* a free-standing (110) film of 8 cation layers cut from polar orthorhombic (Pca21) HfO2, polar axis c, with 1 HCl taken up on each face per 36 Å² cell: r²SCAN+rVV10 (remark: not checked against measurements) effective coordination number in cation layer 1 from the surface, averaged over both faces 5.9, effective coordination number in cation layer 2 from the surface, averaged over both faces 6.6, effective coordination number in cation layer 3 from the surface, averaged over both faces 6.8, effective coordination number in cation layer 4 from the surface, averaged over both faces 6.8